K2Bi3Pb (R-3m) was studied in DFT-PBEsol (remark: doubtful: the cell and its end members may not have kept one structure), where its enthalpy of mixing ΔH_mix from the Fd-3m end members KBi2 and KPb2 equals -0.196 meV atom⁻¹.

Within DFT (LDA), KBiPb (Imma) (remark: doubtful: it includes the strain energy of another functional's geometry) is found to have an enthalpy of mixing ΔH_mix from the Fd-3m end members KBi2 and KPb2 of 2.767 meV atom⁻¹.